Calculated properties

compound & space group & functional & result \\
\hline
orthorhombic Y-Rh-Cu compound Y$_2$Rh$_2$Cu & No. 71 & hybrid DFT (HSE06) & wavenumber of the lowest-lying optical phonon at the Brillouin zone centre (negative if imaginary) 102.8 cm^-1 \\
tetragonal Ca$_2$CuO$_4$ (calcium copper oxide) & No. 139 & optB86b-vdW & calculated energy gap 0.00 eV \\